Computed values

RPBE gives an ordered substitutional alloy with Nb occupying 1/16 of the Cu sites in Cu (Fm3̄m, cubic) (neutral Cu15Nb cell of symmetry Im-3m, in tension along [110], other stresses relaxed) (remark: not checked against measurements; earlier instabilities weren't tested) an ideal tensile strength (first maximum of the true stress) of 3.67 GPa, a critical engineering strain ε_c at peak tensile stress of 6.8 % and a Δσ_ideal/σ_ideal(pure host) of -17.2 %. r2SCAN meta-GGA gives an ordered substitutional alloy with C occupying 1/8 of the N sites in TiN (Fm3̄m, cubic) (neutral Ti8N7C cell of symmetry Fm-3m, in tension along [100], other stresses relaxed) (remark: not checked against measurements; earlier instabilities weren't tested; the pure host has one before its peak) an ideal tensile strength (first maximum of the true stress) of 31.6 GPa and a critical engineering strain ε_c at peak tensile stress of 15 %. optB88-vdW predicts that BN (P6₃/mmc, hexagonal) (layered hexagonal structure, in tension along [10-10], other stresses relaxed) (remark: the same calculation in r2SCAN+rVV10 missed its lab check) has an ideal tensile strength (first maximum of the true stress) of 85.0 GPa. r2SCAN meta-GGA gives an ordered alloy with Li on 1 of 16 Ru sites in Ru (P63/mmc) (neutral Ru15Li cell of symmetry P-6m2, in tension along [0001], other stresses relaxed) (remark: not checked against measurements; run without spin, though a magnetic state lies lower at the highest stress; earlier instabilities weren't tested; the pure host has one before its peak) an ideal tensile strength (first maximum of the true stress) of 31.1 GPa, a critical engineering strain ε_c at peak tensile stress of 15 % and a Δσ_ideal/σ_ideal(pure host) of -31.6 %.